Calculations on the gas-phase dissociation BH(iPr)2 → B(iPr)2 + H with B2GP-PLYP-D3(BJ)//ωB97X-D3(BJ) (remark: not checked against measurements) yield a bond strength (BDE, 0 K) of 4.35 eV.

Calculations on the gas-phase dissociation PtMe3(NH2) → PtMe2(NH2) + CH3 with ωB97M-V//ωB97X-D3(BJ) (remark: not checked against measurements) yield a bond strength (BDE, 0 K) of 1.98 eV.